{"compound": "Hf(NH)* dissociation to HfN* + H* on HfN(100) (Hf/N termination)", "method": "optB88-vdW//rev-vdW-DF2", "remark": "this method puts whole depositions too far uphill; the program warned about an electronic state", "reaction energy at infinite separation of the adsorbed species [eV]": -0.09}
{"compound": "amorphous ZrO2", "system": "reaction Zr-O + H2O → Zr-OH + H-O of one molecule with one Zr-O bond, at one 2.05 Å bond picked as typical, with the attacked Zr bonded to 6 O, and the leaving O to 3 Zr at angles of 99° and 125° to the bond", "method": "r²SCAN+rVV10", "remark": "this method missed its lab check on reaction energies; a learned potential made the glass; other bonds change too; the search is unsure in glasses with a metal; the attacked bond doesn't fully break", "energy change on reaction, starting from the free gas and the gas-free glass (negative when favoured) [eV]": -0.08}
{"compound": "otherwise clean Si(111)-2×2 with adatoms", "system": "reaction Br* + H* → HBr(g) (recombinative desorption) at an adatom and the nearest rest atom (Si-Br and Ge-H), 1.54 nm² cell", "method": "HSE06-D3(BJ)//r²SCAN+rVV10", "remark": "not checked against measurements", "energy of reaction to the separated products [eV]": 2.39, "ΔE_r to the adsorbed product state, prior to desorption [eV]": 1.93, "desorption energy of the volatile product [eV]": 0.46}
{"compound": "acac_ad + NH3_ad → Hacac_ad + NH2_ad on the (111) surface of Cu", "system": "Hacac: acetylacetone (enol), acac: acetylacetonate", "method": "optB88-vdW//rev-vdW-DF2", "remark": "not checked against measurements", "reaction energy at infinite separation of the adsorbed species [eV]": 0.48}
{"compound": "reaction Ru(EtCp)(dmpd)* + O* → Ru(cyclo[C(CHCH3)CHCHCHCH])(dmpd)* + OH* on Ru(10-11)", "system": "dmpd: 2,4-dimethylpentadienyl", "method": "r²SCAN+rVV10//rev-vdW-DF2", "remark": "this method puts whole depositions too far uphill; close to its periodic image, so may depend on the cell's size", "reaction energy at infinite separation of the adsorbed species [eV]": -2.72}
{"compound": "amorphous HfO2 with 6.7 OH/nm²", "system": "reaction O-H* + Ru(tmm)(CO)3 → O-Ru(CO)3(tmm·H)* (Ru(tmm)(CO)3 = tricarbonyl(trimethylenemethane)ruthenium), surface cell area 1.19 nm²", "method": "ωB97M-V//r²SCAN+rVV10", "remark": "not checked against measurements; one patch of a glass that a learned potential made", "final-state energy with products adsorbed, relative to reactants at infinite separation [eV]": -0.68}
{"compound": "beta-Si3N4 (0001) surface bearing 6.0 NH2 and 6.0 NH per nm²", "system": "etch step (*N)2(*NH)Si(NH2) + HI(g) → (*N)2(*NH)SiI + NH3(g) (HI replacing NH2), 1.50 nm² supercell", "method": "ωB97M-V//r²SCAN+rVV10 with a CCSD(T) cluster correction", "remark": "not checked against measurements", "ΔE_rxn (separated reactants → separated products) [eV]": -0.30, "energy change from the separated reactants to the products as adsorbed, desorption not included [eV]": -0.58, "energy to desorb the gaseous product [eV]": 0.28}
{"compound": "elementary step AlClI3* + * → AlClI2* + I* on Al3Ti(110) with Al termination", "method": "rev-vdW-DF2", "remark": "this method puts whole depositions too far uphill; a bond is so stretched that an adsorbate may be little more than its pieces", "reaction energy at infinite separation of the adsorbed species [eV]": -0.75}
{"compound": "bare W(110)", "system": "reaction SiMe3(NMe2) → SiMe3* + NMe2* (SiMe3(NMe2) = (dimethylamino)trimethylsilane), 1.13 nm² cell", "method": "r²SCAN+rVV10", "remark": "not checked against measurements", "final-state energy with products adsorbed, relative to reactants at infinite separation [eV]": -2.57}
{"compound": "reaction Ni(CH3N(CH3)CH2CHN(CH3)CH3)Cl2* → NiCl2* + CH3N(CH3)CH2CHN(CH3)CH3* on Ni-terminated δ-Ni2Si(100) (axes b < a < c)", "method": "r²SCAN+rVV10//rev-vdW-DF2", "remark": "this method puts whole depositions too far uphill", "reaction energy at infinite separation of the adsorbed species [eV]": -0.45}
{"compound": "RhH(CO)3* fragmentation step giving RhH(CO)2* + CO* on an Rh(111) slab", "method": "optB88-vdW//rev-vdW-DF2", "remark": "this method puts whole depositions too far uphill", "reaction energy at infinite separation of the adsorbed species [eV]": -0.34}
{"compound": "amorphous SiO2 with 4.1 OH/nm²", "system": "reaction OH* + EtOH → OEt* + H2O (EtOH = ethanol), surface cell area 1.45 nm²", "method": "rev-vdW-DF2//r²SCAN+rVV10", "remark": "not checked against measurements; one patch of a glass that a learned potential made; the slab has a lower form", "ΔE_rxn (separated reactants → separated products) [eV]": -0.16}
{"compound": "TiN(111) capped by 1 ML O in the next-layer N positions, with one in three O bearing H", "system": "reaction OH* + Hacac → acac* + H2O (Hacac = acetylacetone (enol)), surface cell area 0.93 nm²", "method": "r²SCAN+rVV10", "remark": "not checked against measurements", "final-state energy with products adsorbed, relative to reactants at infinite separation [eV]": -0.01, "ΔE_rxn (separated reactants → separated products) [eV]": 0.83, "ΔE_des (gaseous product) [eV]": 0.84}
{"compound": "the reaction AlFI2* → AlFI* + I* on Al/Rh-terminated RhAl(110)", "method": "r²SCAN+rVV10//rev-vdW-DF2", "remark": "this method puts whole depositions too far uphill; a bond is so stretched that an adsorbate may be little more than its pieces; a pose with a barely broken bond is lower", "reaction energy at infinite separation of the adsorbed species [eV]": -0.02}
{"compound": "MoO2(C2H5)I* fragmentation step giving MoO2I* + C2H5* on an Mo(110) slab", "method": "rev-vdW-DF2", "remark": "this method puts whole depositions too far uphill; a bond is so stretched that an adsorbate may be little more than its pieces", "reaction energy at infinite separation of the adsorbed species [eV]": -0.51}
{"compound": "reaction Si2H6* + Br* → SiH3SiH2* + HBr* on Si/Ti-terminated C54-TiSi2(131) (axes a < b < c)", "method": "rev-vdW-DF2", "remark": "not checked against measurements; an adsorbate has partly split", "reaction energy at infinite separation of the adsorbed species [eV]": 1.47}
{"compound": "the reaction Ir(cod)(Cp)* → Ir(cyclo[CCH2CH2CHCHCH2CH2CH])(Cp)* + H* on Ir(111)", "system": "cod: 1,5-cyclooctadiene", "method": "rev-vdW-DF2", "remark": "this method puts whole depositions too far uphill", "reaction energy at infinite separation of the adsorbed species [eV]": -2.67}
{"compound": "elementary step SiClF* → SiF* + Cl* on the Si-terminated (011) surface of MnP-type RhSi (axes b < a < c)", "method": "optB88-vdW//rev-vdW-DF2", "remark": "not checked against measurements", "reaction energy at infinite separation of the adsorbed species [eV]": 0.02}
{"compound": "surface reaction CH3N(C)CH2CH2N(CH2)CH3_ads → CH3N(C)CH2CH2N(CH)CH3_ads + H_ads on CoAl(110), Al/Co termination", "method": "RPBE//rev-vdW-DF2", "remark": "not checked against measurements", "reaction energy at infinite separation of the adsorbed species [eV]": -0.35}
{"compound": "elementary step Al(CH3)3Cl* + * → Al(CH3)3* + Cl* on Al3Ta(110) with Al termination", "method": "r²SCAN+rVV10//rev-vdW-DF2", "remark": "this method puts whole depositions too far uphill", "reaction energy at infinite separation of the adsorbed species [eV]": -0.55}
{"compound": "reaction Ni(EtCp)2* + H* → Ni(EtCp)* + EtCpH* on Al/Ni-terminated NiAl(110)", "system": "EtCpH: 1-ethylcyclopentadiene", "method": "r²SCAN+rVV10//rev-vdW-DF2", "remark": "this method puts whole depositions too far uphill", "reaction energy at infinite separation of the adsorbed species [eV]": -1.28}
{"compound": "Si(100)-(2×1):H with one H per dimer atom", "system": "reaction Si-H* + HfCp(OMe)3 → Si-Hf(C5H5)(OMe)2* + MeOH (HfCp(OMe)3 = (cyclopentadienyl)trimethoxohafnium), surface cell area 1.18 nm²", "method": "HSE06-D3(BJ)//r²SCAN+rVV10", "remark": "not checked against measurements", "final-state energy with products adsorbed, relative to reactants at infinite separation [eV]": -0.04, "ΔE_rxn (separated reactants → separated products) [eV]": 0.23, "ΔE_des (gaseous product) [eV]": 0.27}
{"compound": "surface reaction SiF3I_ads → SiF2I_ads + F_ads on CoSi(100), Co/Si termination", "method": "optB88-vdW//rev-vdW-DF2", "remark": "not checked against measurements", "reaction energy at infinite separation of the adsorbed species [eV]": -0.94}
{"compound": "HfAl2O5 glass", "system": "reaction Al-O + H2O → Al-OH + H-O of one molecule with one Al-O bond, reaction at Al in 4-fold O coordination, cleaving a representative 1.75 Å bond to O that is linked to 1 Al and 2 Hf at 96° and 126° to the cleaved bond", "method": "rev-vdW-DF2 on r²SCAN+rVV10 geometries", "remark": "the same calculation in r2SCAN+rVV10 missed its lab check on reaction energies; a learned potential made the glass; other bonds change too; the search is unsure in glasses with a metal; the attacked bond doesn't fully break; includes a lasting rearrangement of the glass", "energy change on reaction, starting from the free gas and the gas-free glass (negative when favoured) [eV]": 0.44}
{"compound": "the reaction Ta(CH3)2(NH3)Cl2* → Ta(CH3)(NH3)Cl2* + CH3* on N-terminated ε-TaN(10-11)", "method": "optB88-vdW//rev-vdW-DF2", "remark": "this method puts whole depositions too far uphill", "reaction energy at infinite separation of the adsorbed species [eV]": -0.64}
{"compound": "reaction Ni(dmap)* → Ni(CH3N(CH3)CHCH(CH3)O)* + H* on Si-terminated NiSi2(111)", "system": "dmap: 1-dimethylamino-2-propoxide", "method": "r²SCAN+rVV10//rev-vdW-DF2", "remark": "this method puts whole depositions too far uphill", "reaction energy at infinite separation of the adsorbed species [eV]": 0.39}
{"compound": "decomposition of adsorbed Ir(CH2CHCH)(CO)3 to adsorbed Ir(CO)3 and adsorbed CH2CHCH on Al/Ir-terminated IrAl(110)", "method": "r²SCAN+rVV10//rev-vdW-DF2", "remark": "this method puts whole depositions too far uphill", "reaction energy at infinite separation of the adsorbed species [eV]": -0.29}
{"compound": "reaction Ta((CH3)3CN)(N(CH3)2)* → Ta(N(CH3)2)* + (CH3)3CN* on Si-terminated TaSi2(10-12)", "method": "RPBE//rev-vdW-DF2", "remark": "this method puts whole depositions too far uphill", "reaction energy at infinite separation of the adsorbed species [eV]": 0.34}
{"compound": "surface reaction Al(C2H5)3* + TiCl4* → Al(C2H5)3Cl* + TiCl3* on the Al-terminated γ-TiAl(110) surface", "method": "optB88-vdW//rev-vdW-DF2", "remark": "this method puts whole depositions too far uphill", "reaction energy at infinite separation of the adsorbed species [eV]": 0.35}